Task: estimate the r2SCAN result for the (10-11) surface of Ta7Rh6 (R-3m) (13.3 Å film).
Answer: surface formation energy 2.81 J/m²

Task: estimate the PET-OMat-S (machine-learned potential) result for Pb4SnSSe4 (100) (I4/m, #87) (4.8 Å slab).
Answer: surface formation energy 0.32 J/m²

Q: What does HSE06 give for V4InC2As (11-20) (P-6m2, #187) (7.6 Å slab) (remark: doubtful: it includes the strain energy of another functional's geometry)?
A: The surface formation energy is 2.36 J/m².

Q: What does r2SCAN give for Hf3TaMn4 (110) (P4/mmm, #123) (8.7 Å slab) (remark: doubtful)?
A: The surface formation energy is 1.85 J/m².

Task: estimate the vdW-DF3-opt1 result for SrCaO4 (010) (C2/m, #12) (9.5 Å slab) (remark: doubtful: it includes the strain energy of another functional's geometry).
Answer: surface formation energy 0.77 J/m²

Task: estimate the PBEsol result for the (001) surface of Y6Rh5Ga (Immm) (14.5 Å film).
Answer: surface formation energy 1.32 J/m²

Q: What does MACE-MPA-0 (machine-learned potential) give for Y3NiIn2Ga3 (10-10) (P-62m, #189) (12.3 Å slab)?
A: The surface formation energy is 0.81 J/m².

Q: What does LDA give for Ca3Mg2Al7 (100) (C2/m, #12) (4.6 Å slab) (remark: doubtful: it includes the strain energy of another functional's geometry)?
A: The surface formation energy is 0.96 J/m².

Task: estimate the r2SCAN+SOC result for HfZr2NbN4 (11-20) (R3m, #160) (4.8 Å slab) (remark: doubtful: it includes the strain energy of another functional's geometry).
Answer: surface formation energy 2.75 J/m²

Task: estimate the MS1 result for Hf2WTiO8 (100) (Imm2, #44) (10.0 Å slab) (remark: doubtful: it includes the strain energy of another functional's geometry).
Answer: surface formation energy 1.10 J/m²

Q: What does LDA give for the (100) surface of ZrMn2P2 (I4/mmm) (7.6 Å film) (remark: doubtful: it includes the strain energy of another functional's geometry)?
A: The surface formation energy is 2.88 J/m².

Task: estimate the HSE06 result for ZrIrCoZn (110) (F-43m, #216) (4.3 Å slab) (remark: doubtful: it includes the strain energy of another functional's geometry).
Answer: surface formation energy 2.09 J/m²

Q: What does HSE06 give for CoNi2Te2 (010) (Ibam, #72) (10.4 Å slab) (remark: doubtful: it includes the strain energy of another functional's geometry)?
A: The surface formation energy is 0.35 J/m².

Task: estimate the PBEsol result for Nb2NiAs (010) (P2_1/m, #11) (7.2 Å slab).
Answer: surface formation energy 2.47 J/m²

Task: estimate the r2SCAN result for BiAsS3 (010) (Pnma, #62) (7.5 Å slab) (remark: doubtful: it includes the strain energy of another functional's geometry).
Answer: surface formation energy 0.24 J/m²

Task: estimate the r2SCAN result for KNa2P (100) (Pmmn, #59) (4.9 Å slab).
Answer: surface formation energy 0.39 J/m²

Q: What does r2SCAN give for TaCo2In (110) (Fm-3m, #225) (4.3 Å slab)?
A: The surface formation energy is 2.04 J/m².

Task: estimate the PBEsol result for Gd2Si2O7 (010) (P2_1/c, #14) (11.0 Å slab).
Answer: surface formation energy 1.01 J/m²

Task: estimate the HSE06 result for CaZnAl (100) (Imm2, #44) (9.0 Å slab) (remark: doubtful: it includes the strain energy of another functional's geometry).
Answer: surface formation energy 1.06 J/m²

Q: What does SevenNet-0 (machine-learned potential) give for MgZnSe2 (100) (Pmn2_1, #31) (6.1 Å slab)?
A: The surface formation energy is 0.44 J/m².

Task: estimate the PBEsol result for Zr2S3 (11-20) (R-3, #148) (6.1 Å slab).
Answer: surface formation energy 0.70 J/m²

Q: What does PBEsol give for the (110) surface of CuPtSb (F-43m) (10.7 Å film)?
A: The surface formation energy is 1.02 J/m².

Q: What does r2SCAN give for CaY2Ag6 (10-10) (P6/mmm, #191) (21.0 Å slab)?
A: The surface formation energy is 1.09 J/m².

Task: estimate the LDA result for the (110) surface of BaIr8P4 (I4/m) (14.6 Å film) (remark: doubtful: it includes the strain energy of another functional's geometry).
Answer: surface formation energy 2.51 J/m²